First-principles data

RPBE//rev-vdW-DF2 predicts that the reaction Ir(EtCp)(chd)* + O* → Ir(cyclo[C(CHCH3)CHCHCHCH])(chd)* + OH* on Ir(111) precovered with 5.0 O per nm² (1.61 nm² cell, chd: 1,3-cyclohexadiene) (remark: an adsorbed state may be short-lived) has an ETS − EIS, with the reactants adsorbed separately as the initial state of 1.34 eV.

rev-vdW-DF2 gives the reaction CH* + O* → OH* + C* on Rh(100) (remark: this method missed its lab check) an ETS − EIS, with the reactants adsorbed separately as the initial state of 1.77 eV.